DFT results

formula  system  functional  remark  result
m-hafnium dioxide  H(i)–Zr(Hf) center, charge state -1  r2SCAN  such values missed their lab check, which had only other elements; the frozen core may make Hf's shifts 10 to 20% too large  Hf 4f binding energy shift relative to defect-free bulk in the initial-state approximation (single atom 2.5 Å from the defect centre) -0.36 eV; Hf 4f binding energy shift relative to defect-free bulk in the initial-state approximation (single atom 2.8 Å from the defect centre) -0.19 eV; Hf 4f binding energy shift relative to defect-free bulk in the initial-state approximation (single atom 3.3 Å from the defect centre) -0.19 eV; Hf 4f binding energy shift relative to defect-free bulk in the initial-state approximation (single atom 3.6 Å from the defect centre) -0.43 eV; Hf 4f binding energy shift relative to defect-free bulk in the initial-state approximation (single atom 4.9 Å from the defect centre) -0.31 eV
zircon-type hafnium orthosilicate  H(i)–v(Hf) center, charge state -3  r2SCAN  such values missed their lab check, which had only other elements  Hf 4f binding energy shift relative to defect-free bulk in the initial-state approximation (single atom 3.2 Å from the defect centre) -0.90 eV